## (011) Sr3Al2Sn2 surface (space group No. 71), top layer a half-occupied layer of Sr, then Sr and Sn
DFT (r2SCAN) results
outer atoms move out from slab middle (Sr): -0.38 Å

## wurtzite AlN (space group P63mc), C on N's site next to interstitial H
DFT (r2SCAN) results
metastable transition level above valence band (+3/+2): -0.76 eV
metastable transition level above valence band (-1/-2): 2.73 eV